Calculated properties

r²SCAN gives Hf2ZrGe2C2 [P-3m1] a shear modulus of 92 GPa and a Young's modulus of 232 GPa.